Computed values

a-SiO$_2$ with an areal fluorine density of 4.1×10¹⁴ cm⁻², etch step (*O)2SiF2 + F(g) → (*O)SiF3 + *O• (F• breaking the Si-O back bond, from the Si side), site with one Si atom initially bonded to two F (1.56, 1.58 Å) and two O (1.60, 1.61 Å), 1.45 nm² surface cell
functional: RPBE//r2SCAN+rVV10
remark: r2SCAN+rVV10 missed its lab check on barriers; one patch of a glass that a learned potential made; one site of one small amorphous model; semilocal DFT tends to lower or remove radicals' barriers; the surface is metastable, as it has a lower form
ΔE‡ from an intermediate: 0.19 eV
transition-state energy relative to the separated reactants: -0.21 eV
reverse activation energy from an intermediate: 0.29 eV
overall barrier height, max(E$_j$ − E$_i$) for state j after state i: 0.19 eV